Simulation summary

NbSiAs(100) surface [P4/nmm], 5.3 Å thick film by r²SCAN → theoretical band gap 0.00 eV [experiment: bulk NbSiAs (PbFCl type, P4/nmm): band gap = 0 eV (a metal, no gap)]
InAl₂Sb₃(112̄0) surface [P3m1], 8.9 Å thick film by PBE+D3 → CBM depth below vacuum 3.95 eV